Calculated properties

- B-niobium pentoxide (C2/c), N in an interstitial position (N(i)): DD-RSH-CAM (remark: this charge state isn't settled) distance between N and its nearest neighbor O in the +3 charge state 1.23 angstrom, distance between N and its nearest neighbor O in the 0 charge state 1.26 angstrom, distance between N and its nearest neighbor O in the -1 charge state 1.28 angstrom, distance between N and its nearest neighbor Nb in the -3 charge state 2.11 angstrom